First-principles data

| Crystal | Space group | System | Theory | Remark | Result | observed |
|---|---|---|---|---|---|---|
| In3Al3N4P2 | P1 | V_N^{0} defect (next to 1 Al), 24-atom cell, from the pure elements | LDA | doubtful: it includes the strain energy of another functional's geometry | defect formation enthalpy ΔHf 2.7 eV | - |
| MgHf2S4 | C2/m | (001)-oriented surface, 11.0 Å film | r²SCAN | - | E_surf 1.8 J/m2 | - |
| BaAg4As2 | P42/mnm | (001) surface, 8.6 Å film | GGA-PBEsol | - | calculated VBM–CBM gap 0.0 eV | - |
| L10 CoNi | P4/mmm | (110)-oriented surface, 6.9 Å film | GGA-PBEsol | - | mean nearest-neighbor separation 2.368 Å; extent of the slab's atomic coordinates along the surface normal 5.053 Å; minimum distance between any two atoms 2.352 Å | - |
| KGaTe2 | I-42d | - | WC | - | calculated VBM–CBM gap 1.3 eV | - |
| Hf2ZrTaS8 | P2/m | Bi_Hf defect (site 1 of 2), 1 in 4 | r2SCAN+D3(BJ)+SOC | - | density of electronic states g(E) within roughly 0.4 eV on either side of the Fermi level 0.319 states/eV per atom | - |
| Y2ScInN4 | Pmm2 | (110)-oriented surface, 8.4 Å film | r²SCAN | - | electron affinity χ 2.9 eV | - |
| RhCo3Pt | R3m | - | r²SCAN | - | volume 13 Å3/atom | - |
| LaRhSn2 | Cmcm | (100)-oriented surface, 11.3 Å film | GGA-PBEsol | - | work function Φ 3.8 eV | - |
| ZnV2O4 | P3m1 | - | r2SCAN+rVV10 | - | density of electronic states g(E) within roughly 0.4 eV on either side of the Fermi level 0.399 states/eV per atom; spin polarization near the Fermi level 99.88 %; maximum local spin moment 1.919 Bohr magnetons | ZnV2O4 (spinel): ordered moment = 0.6 μB (for V, approximate, below Néel temperature) |
| IrSbP | P21/c | - | GGA-PBEsol | doubtful | ε∞ (isotropic average) 19.15; long-wavelength index of refraction (isotropic average) 4.376 | - |
| RhPt2Zn | I4/mmm | (100) surface, 5.8 Å film | GGA-PBEsol | - | work function Φ 5.3 eV | - |
| CaLaAsSe | R3m | (11-20) surface, 6.4 Å film | r²SCAN | - | IP 3.6 eV | - |
| WMo10 | C2/m | (100) surface, 14.3 Å film | SOGGA | - | work function Φ 4.3 eV | - |
| Mg3N2 | R-3c | (11-20) surface, 5.4 Å film | PBEsol+D3(BJ) | - | electron affinity χ 2.7 eV | - |
| Ru3Ga2Al | Cmmm | (010)-oriented surface, 12.7 Å film | r²SCAN | - | E_surf 1.9 J/m2 | - |
| orthorhombic potassium niobate | - | Na_K defect, 1 in 6 | GGA-PBEsol | - | calculated widest band gap in the vicinity of the Fermi level 1.966 eV; calculated E_LUMO − E_HOMO 1.966 eV | - |
| Nb2Mn3Pt | P63/mmc | Pd_Pt defect, 1 in 6 | MACE-MPA-0 (machine-learned potential) | - | energy of substitution 0.9 eV | - |
| PdNi3B2 | Fmm2 | (110) surface, 5.6 Å film | r²SCAN | - | work function Φ 4.9 eV | - |
| Mg2RhSi | P63/mmc | (11-20)-oriented surface, 10.4 Å film | r²SCAN | - | work function Φ 4.3 eV | - |
| Sr2Ga3 | Cmcm | (001) surface, 4.3 Å film | r2SCAN+D3(BJ) | - | calculated VBM–CBM gap 0.0 eV | - |
| Nb4AlC2As | P-6m2 | - | GGA-PBEsol | - | density of electronic states g(E) within roughly 0.2 eV on either side of the Fermi level 0.378 states/eV per atom; GH 123.1 GPa; Young's modulus (Voigt–Reuss–Hill average) 305.4 GPa; c11 335.2 GPa; c12 95.63 GPa; c13 149.9 GPa | - |
| Pt2Ga2Al | P-3m1 | - | PET-OMAD-S (machine-learned potential) | - | lowest optical-branch frequency at the BZ center (negative for an imaginary mode) 94.69 1/cm | - |
| Mo4S4Se3Te | Cm | V_Se^{0} defect (site 1 of 3), 24-atom cell, from the pure elements | rVV10 | - | defect formation enthalpy ΔHf 2.7 eV | - |